Computed values

Within HSE06, amorphous InGaZnO4 with an O vacancy (168-atom supercell, sample 8, EF at the CBM, referenced to ½O2) (remark: a learned potential made the glass; not checked against measurements) is found to have a formation energy at the most stable site (charge 0) of 2.33 eV.